Simulation summary

r2SCAN+U+rVV10 predicts that monoclinic AgMn5I12 in C2/m has an electron occupation of the 4d subshell per silver atom of 9.8, an occupied Ag 4d band center relative to the Fermi level of -3.38 eV, an electron occupation of the 3d subshell per manganese atom of 5.2, an occupied Mn 3d band center relative to the Fermi level of -4.05 eV, an electron occupation of the 5p subshell per iodine atom of 5.5 and an occupied I 5p band center relative to the Fermi level of -2.13 eV.
r2SCAN+U predicts that monoclinic NaUO2F2 in P21/c has an electron occupation of the 6d subshell per uranium atom of 1.5, an occupied U 6d band center relative to the valence band maximum of -3.98 eV, an electron occupation of the 5f subshell per uranium atom of 2.5, an occupied U 5f band center relative to the valence band maximum of -1.57 eV, an electron occupation of the 2p subshell per oxygen atom of 4.6 and an occupied O 2p band center relative to the valence band maximum of -2.57 eV.
DFT (r2SCAN) predicts that tetragonal Mg4Pd15Bi in P4/mmm has an electron occupation of the 4d subshell per palladium atom of 9.4, an occupied Pd 4d band center relative to the Fermi level of -2.56 eV, an electron occupation of the 6s subshell per bismuth atom of 1.8, an occupied Bi 6s band center relative to the Fermi level of -11.06 eV, an electron occupation of the 6p subshell per bismuth atom of 2.9 and an occupied Bi 6p band center relative to the Fermi level of -4.58 eV.
DFT (r2SCAN) gives trigonal Rb3AcU2O9 in P-3m1 an electron occupation of the 6d subshell per uranium atom of 1.8, an occupied U 6d band center relative to the valence band maximum of -2.97 eV, an electron occupation of the 5f subshell per uranium atom of 2.5, an occupied U 5f band center relative to the valence band maximum of -1.85 eV, an electron occupation of the 2p subshell per oxygen atom of 4.7 and an occupied O 2p band center relative to the valence band maximum of -1.84 eV.
DFT (r2SCAN) predicts that tetragonal ZrPt6In in P4/mmm has an electron occupation of the 5p subshell per indium atom of 2.1 and an occupied In 5p band center relative to the Fermi level of -4.77 eV.
DFT (r2SCAN) gives orthorhombic Ba4GaSb in Pnma an electron occupation of the 5p subshell per barium atom of 6.0, an occupied Ba 5p band center relative to the Fermi level of -14.57 eV, an electron occupation of the 4s subshell per gallium atom of 1.7, an occupied Ga 4s band center relative to the Fermi level of -5.31 eV, an electron occupation of the 4p subshell per gallium atom of 3.6 and an occupied Ga 4p band center relative to the Fermi level of -0.73 eV.
DFT (r2SCAN) predicts that hexagonal FeRu6P4 in P-6m2 has an electron occupation of the 3d subshell per iron atom of 6.4, an occupied Fe 3d band center relative to the Fermi level of -3.92 eV, an electron occupation of the 4d subshell per ruthenium atom of 7.3, an occupied Ru 4d band center relative to the Fermi level of -2.98 eV, an electron occupation of the 3p subshell per phosphorus atom of 3.4 and an occupied P 3p band center relative to the Fermi level of -5.38 eV.
DFT (r2SCAN) predicts that monoclinic La3Ni2Sn4 in C2/m has an electron occupation of the 5s subshell per tin atom of 1.4, an occupied Sn 5s band center relative to the Fermi level of -7.37 eV, an electron occupation of the 5p subshell per tin atom of 2.9 and an occupied Sn 5p band center relative to the Fermi level of -2.15 eV.